crystal  method  thermal trap depth of the first electron [eV]  optical ionization energy of the first trapped electron [eV]  effective U [eV]  BE [eV]
defect complex of a threefold-coordinated vacancy and an adjacent titanium impurity in HfO2 at Δμ(O) = −4 eV  VASP (HSE06 single points, Freysoldt)  2.26  3.38  0.222  0.456